DFT (r2SCAN) gives Co1 Ni1 P2 Sc1 (space group I-4m2, No. 119) an interband part of Im ε(ω) at a photon energy of 0.5 eV of 44, an interband part of Im ε(ω) at a photon energy of 0.75 eV of 63, an interband part of Im ε(ω) at a photon energy of 1 eV of 35, an interband part of Im ε(ω) at a photon energy of 1.25 eV of 29, an interband part of Im ε(ω) at a photon energy of 1.5 eV of 30 and an interband part of Im ε(ω) at a photon energy of 2 eV of 20.